First-principles data

compound  symmetry  case  method  remark  isotropic ¹⁷⁷Hf hyperfine coupling a [MHz]  axial ¹⁷⁷Hf hyperfine coupling b (A∥ = a + 2b) [MHz]
HfO₂  Pca2₁, #29  Ta_Hf-Zr_Hf associate, charge 0, spin 1/2, about C1 symmetry, nucleus: Hf with 7 O at 2.04 to 2.26 Å, 3.38 Å from the atom with the most spin  r2SCAN on HSE06 geometries  hardly checked against measurements for such a metal; the electron may be partly the host's own; the isotropic part lacks core polarization  11.3  -0.34